Computed values

With r2SCAN, we obtain for the complex formed by Sc replacing Hf and Mg replacing Hf in hafnia [#29] (in its lowest form at each charge) (remark: the pair may not be bound; its two charges lie on unlike sites or axes; not checked against measurements) an ε(3−/−) − Ev of 0.82 eV, a linear pressure coefficient of ε(-1/-3) − E_VBM of 6 meV/GPa and a pressure coefficient of the (-1/-3) transition level relative to the conduction band, as depth below the CBM of 5 meV/GPa.
With HSE06, we obtain for Cr at an interstitial site in HZO [#4] (an ordered alloy) (remark: a lower state may be missing; less sure for a partly filled d or f shell; the host's gap may be too narrow; this method missed its lab check) an ε(3+/4+) − Ev of 0.78 eV, an Ec − ε(3+/4+) of 4.96 eV, an ε(2+/3+) − Ev of 3.54 eV, an Ec − ε(2+/3+) of 2.19 eV, an ε(+/2+) − Ev of 4.08 eV and an Ec − ε(+/2+) of 1.66 eV.